DFT results

1. Ba2PtSi (barium platinum silicide) [R3m, no. 160]: DFT-HSE06 (remark: doubtful: it includes the strain energy of another functional's geometry) E_f -0.7 eV/atom